First-principles data

- GeNb8 [Fmmm]: the RPA on a reaction (on r2SCAN's orbitals) energy released by reactive uptake of H2 in the random-phase approximation 1.39 eV per molecule
- MoNb5Sb2 [I4/mcm]: the RPA on a reaction (on r2SCAN's orbitals) energy released by reactive uptake of H2 in the random-phase approximation 0.89 eV per molecule